Computed values

Q: What does PBEsol ΔSCF on r2SCAN+rVV10 geometries give for an O atom (bonded to C; one of 2 alike) of intact adsorbed CoCp(CO)2 on clean NiAl(110) (at a coverage of 1.08/nm²) (remark: its lab check passed, but had no case like this)?
A: The O 1s binding energy (referenced to the Fermi level, calibrated to one measured line) is 531.38 eV.

Task: estimate the r2SCAN ΔSCF on r2SCAN+rVV10 geometries result for a surface O atom (bonded to 2 Y, and to Hf of the adsorbate; 0.3 Å above the adsorbate-free surface's top heavy atom) beside the adsorbed product of the step O-H* + HfCl4 → O-HfCl3* + HCl on surface-hydroxylated bixbyite-structured Y2O3(111) bearing 3.1 bridge-bonded OH per nm² (at a coverage of 0.52/nm²) (remark: its lab check passed, but had no case like this; the product may have lower forms).
Answer: O 1s binding energy (referenced to the vacuum level of the adsorbate-free surface, calibrated to one measured line) 533.17 eV, ΔBE(O 1s) vs. the substrate peak 0.28 eV, O 1s core-level shift excluding final-state screening, relative to the same line of the substrate 0.22 eV and final-state term of ΔEB(O 1s) relative to the substrate peak 0.06 eV

Task: estimate the r2SCAN ΔSCF on r2SCAN+rVV10 geometries result for a surface O atom (bonded to Si, and to Hf of the adsorbate; 0.4 Å below the adsorbate-free surface's top heavy atom) beside the adsorbed product of the step Hf-O-H* + ZnEt2 → Hf-O-ZnEt* + C2H6 (earlier: HfCl4 binds at O-H and loses Cl as HCl, then H2O replaces the grafted group's Cl with OH, releasing HCl (three times)) on (101) surface of α-cristobalite SiO2 with a single-silanol density of 4.9 nm⁻² (at a coverage of 0.61/nm²) (remark: its lab check passed, but had no case like this; the product may have lower forms).
Answer: O 1s binding energy (referenced to the vacuum level of the adsorbate-free surface, calibrated to one measured line) 537.20 eV, ΔBE(O 1s) vs. the substrate peak -0.77 eV, O 1s core-level shift excluding final-state screening, relative to the same line of the substrate -0.24 eV and final-state term of ΔEB(O 1s) relative to the substrate peak -0.53 eV

Task: estimate the r2SCAN ΔSCF on r2SCAN+rVV10 geometries result for a surface O atom (bonded to 3 Al, and to O of the adsorbate; 0.2 Å below the adsorbate-free surface's top heavy atom) beside adsorbed atomic O on bare, unpassivated (0001) surface of the α polymorph of Al2O3 (at a coverage of 0.73/nm²) (remark: less sure, as electrons probably drifted into a level that the hole pulls down).
Answer: O 1s binding energy (referenced to the vacuum level of the adsorbate-free surface, calibrated to one measured line) 537.76 eV, ΔBE(O 1s) vs. the substrate peak 2.42 eV and final-state term of ΔEB(O 1s) relative to the substrate peak 0.12 eV

Task: estimate the r2SCAN ΔSCF on r2SCAN+rVV10 geometries result for a surface O atom (bonded to 3 Zn, and to Zn of the adsorbate; level with the adsorbate-free surface's top heavy atom) beside the adsorbed product of the step O-ZnEt* + O3 → O-Zn(CH2CH2-OOOH)* (earlier: ZnEt2 binds at O-H and loses Et as C2H6) on hydroxylated (0001) slab of wurtzite ZnO (bridging OH: 5.6 nm⁻²) (at a coverage of 0.92/nm²) (remark: its lab check passed, but had no case like this; the slab has an unscreened polarization field; the slab's own field lowers the top's lines by roughly 0.2 eV against the substrate's; the product may have lower forms).
Answer: O 1s binding energy (referenced to the vacuum level of the adsorbate-free surface, calibrated to one measured line) 532.63 eV, ΔBE(O 1s) vs. the substrate peak -0.64 eV and O 1s core-level shift excluding final-state screening, relative to the same line of the substrate -0.56 eV

Q: What does PBEsol ΔSCF on r2SCAN+rVV10 geometries give for an O atom (in C2H3O2; bonded to C, and to Zn of the surface) of reacted acetic acid (split into C2H3O2 (on In and Zn) and H (on O)) on InGaZnO4 (amorphous, bare surface) (at a coverage of 0.86/nm²) (remark: its lab check passed, but had no case like this; one small patch, and a learned potential made the glass; other products may be lower)?
A: The O 1s binding energy (referenced to the vacuum level of the adsorbate-free surface, calibrated to one measured line) is 537.99 eV and the ΔBE(O 1s) vs. the substrate peak is 1.90 eV.

Q: What does LAK ΔSCF on r2SCAN geometries give for the mean line of the regular O atoms 3 to 5.5 Å from the metal in the amorphous SiO2 in a stack of amorphous HfO2/amorphous SiO2 stack sandwiched between TiN(001) electrodes with 1.7 additional oxygen atoms/nm² (remark: one small model of the interface; the oxide's binding energies are probably too high)?
A: The O 1s binding energy relative to the Fermi level, calibrated to one measured line is 532.76 eV.

Task: estimate the PBEsol ΔSCF on r2SCAN+rVV10 geometries result for an O atom (bonded to H and C; donating an H bond to O) of intact adsorbed acetic acid on Ir(111)-(2×2) with 0.25 ML of O in fcc sites (at a coverage of 0.98/nm²) (remark: at best metastable, as a reacted form is lower).
Answer: O 1s binding energy (referenced to the Fermi level, calibrated to one measured line) 533.14 eV

Task: estimate the HSE06 ΔSCF on r2SCAN+rVV10 geometries result for a surface O atom (bonded to Hf, and to Hf of the adsorbate; 0.3 Å above the adsorbate-free surface's top heavy atom) beside the adsorbed product of the step O-H* + O-Hf(C5H5)(NMe2)2* → (O)2Hf(C5H5)(NMe2)* + HNMe2 (earlier: HfCp(NMe2)3 binds at O-H and loses NMe2 as HNMe2) on hydroxylated m-HfO2(-111) with terminal and bridging OH coverages of 2.3 and 2.3 nm⁻² (at a coverage of 0.76/nm²) (remark: its lab check passed, but had no case like this; the product may have lower forms).
Answer: O 1s binding energy (referenced to the vacuum level of the adsorbate-free surface, calibrated to one measured line) 533.94 eV and ΔBE(O 1s) vs. the substrate peak -1.26 eV

Q: What does LAK ΔSCF on r2SCAN geometries give for an O atom (bonded to 3 Al at 1.78 to 1.91 Å; 5.0 Å into the amorphous Al2O3 from the electrode's outer plane) in a stack of Ru(0001)/amorphous Al2O3/Ru(0001) stack (remark: atoms' shifts narrowly missed their lab check; one small model of the interface; the stack has a lower, rebuilt form; the oxide's binding energies are probably too high)?
A: The O 1s binding energy relative to the Fermi level, calibrated to one measured line is 531.07 eV.

Q: What does HSE06 ΔSCF on r2SCAN+rVV10 geometries give for a surface O atom (bonded to H and Si, and to Hf of the adsorbate; level with the adsorbate-free surface's top heavy atom; one of 2 alike) beside intact adsorbed HfCl4 on Si(100)-(2×1), with one OH and one H on each dimer, and every OH on the same side of the row (coverage 0.85 per nm²) (remark: its lab check passed, but had no case like this)?
A: The O 1s binding energy (referenced to the vacuum level of the adsorbate-free surface, calibrated to one measured line) is 537.19 eV.

Q: What does r2SCAN ΔSCF on r2SCAN+rVV10 geometries give for a surface O atom (bonded to H and Ga, and to Hf of the adsorbate; 0.3 Å below the adsorbate-free surface's top heavy atom) beside the adsorbed product of the step O-H* + Hf(NMe2)4 → O-Hf(NMe2)3* + HNMe2 on (010) β-Ga2O3 hydroxylated to 5.8 bridging and 5.8 terminal OH/nm² (at a coverage of 0.73/nm²) (remark: its lab check passed, but had no case like this; the product may have lower forms)?
A: The O 1s binding energy (referenced to the vacuum level of the adsorbate-free surface, calibrated to one measured line) is 537.15 eV, the ΔBE(O 1s) vs. the substrate peak is 1.41 eV, the O 1s core-level shift excluding final-state screening, relative to the same line of the substrate is 0.54 eV and the final-state term of ΔEB(O 1s) relative to the substrate peak is 0.87 eV.

Task: estimate the HSE06 ΔSCF on r2SCAN+rVV10 geometries result for a surface O atom (bonded to 2 Ti; level with the surface's top heavy atom; one of 6 alike) of bare rutile TiO2(110).
Answer: oxygen 1s ionisation energy referred to the vacuum level and calibrated against one measured line 535.37 eV and ΔBE(O 1s) vs. the substrate peak -0.77 eV

Q: What does PBEsol ΔSCF on r2SCAN+rVV10 geometries give for a surface O atom (bonded to 3 Ru, and to Al of the adsorbate; 0.2 Å above the adsorbate-free surface's top heavy atom) beside intact adsorbed AlHMe2 on Ru(0001)-(2×2) with 0.25 ML of O in hcp sites (at a coverage of 0.99/nm²) (remark: its lab check passed, but had no case like this; partly dissociated, with a bond stretched by over 18%; at best metastable, as a reacted form is lower)?
A: The O 1s binding energy (referenced to the Fermi level, calibrated to one measured line) is 530.76 eV.

Q: What does RPBE ΔSCF on r2SCAN+rVV10 geometries give for an O atom (in O4Ru; bonded to Ru, and to 2 Mo of the surface) of reacted RuO4 (split into O3Ru (on Mo) and O (on Mo)) on Mo(110) with one threefold-site O atom per two top-layer Mo atoms (2×1 periodicity) (at a coverage of 0.89/nm²) (remark: its lab check passed, but had no case like this; other products may be lower)?
A: The O 1s binding energy (referenced to the Fermi level, calibrated to one measured line) is 530.21 eV.

Task: estimate the r2SCAN ΔSCF on r2SCAN+rVV10 geometries result for an O atom (in O2; bonded to O, and to N of the surface) of reacted O3 (split into O (on Si) and O2 (on N and Si)) on β-Si3N4 (0001) surface without adsorbates (at a coverage of 0.67/nm²) (remark: its lab check passed, but had no case like this; the surface is metastable, as it has a lower form; other products may be lower; less sure, as electrons probably drifted into a level that the hole pulls down).
Answer: O 1s binding energy (referenced to the vacuum level of the adsorbate-free surface, calibrated to one measured line) 538.72 eV